DFT results

According to PBEsol ΔSCF on HSE06 geometries, a Hf atom (bonded to 6 O at 1.97 to 2.34 Å and 1 H at 2.03 Å; bonded to the added H; 1.2 Å into the amorphous HfO2 from the SiO2/HfO2 interface nearest the channel's lower face) at interstitial H (charge -1; 0.6 Å into the amorphous SiO2 from the SiO2/HfO2 interface nearest the channel's lower face) in a stack of HfO2 on Si(110) with an interfacial SiO2 layer (remark: atoms' shifts narrowly missed their lab check; one small model of the interface; without the defect, a final state kept from drawing electrons into an empty level; a final state kept from drawing electrons into an empty level; the frozen core made Hf's shifts 21% too large in test molecules) has a XPS binding-energy shift of Hf 4f from the same atom's defect-free value of -0.59 eV, a Hf 4f ΔBE, initial-state part (with defect minus without, same atom) of -0.43 eV and a core-hole screening contribution to the Hf 4f shift with respect to the same atom in the absence of the defect of -0.16 eV.
At the PBEsol ΔSCF on HSE06 geometries level, a Hf atom (bonded to 6 O at 2.04 to 2.21 Å; 2.1 Å from the defect's centre; 4.0 Å into the orthorhombic Hf0.5Zr0.5O2 from the interface) at an O vacancy (charge 0; 4.5 Å into the orthorhombic Hf0.5Zr0.5O2 from the interface) in a stack of orthorhombic Hf0.5Zr0.5O2(100)/amorphous SiO2 stack (remark: atoms' shifts narrowly missed their lab check; one small model of the interface; the alloy is an ordered stand-in; the frozen core made Hf's shifts 21% too large in test molecules) shows a ΔBE Hf 4f vs. the mean reference line in pristine orthorhombic Hf0.5Zr0.5O2 of -0.52 eV, an initial-state ΔEB of Hf 4f relative to the mean line in orthorhombic Hf0.5Zr0.5O2 without the defect of -0.13 eV and a final-state part of the Hf 4f CLS vs. the mean line in the interior of defect-free o-Hf0.5Zr0.5O2 of -0.39 eV.
At the HSE06 ΔSCF level, a Hf atom (bonded to 6 O at 1.91 to 2.20 Å; 6.0 Å from the defect's centre; 1.7 Å into the monoclinic HfO2 from the interface) at interstitial H (charge -1; 4.2 Å into the monoclinic HfO2 from the interface) in a stack of monoclinic HfO2(001) film on an amorphous SiO2 substrate (remark: atoms' shifts narrowly missed their lab check; one small model of the interface; the frozen core made Hf's shifts 21% too large in test molecules) shows a ΔEB(Hf 4f) relative to the average inside defect-free monoclinic HfO2 of -0.50 eV.